Calculated properties

At the transition-state theory on optB88-vdW//r2SCAN+rVV10 (no better than guessing on published processes) level, the initial uptake of HfCl4 with no inhibitor on adsorbate-free TiN(100) paired with non-crystalline SiO₂ bearing 4.1 OH per square nanometre (precursor gas at 10 Pa) (remark: r2SCAN+rVV10 missed its lab check on sticking probabilities; first steps on ideal surfaces, not a film's selectivity; one patch of a glass that a learned potential made; the slab has a lower form; this approach missed its lab check on selectivity; uptake on TiN(100) may be too high) shows a base-10 logarithm of the TiN(100)-to-SiO₂ uptake rate ratio at 150 °C of 0.0, a base-10 logarithm of the TiN(100)-to-SiO₂ uptake rate ratio at 250 °C of 0.0 and a base-10 logarithm of the TiN(100)-to-SiO₂ uptake rate ratio at 350 °C of 0.1.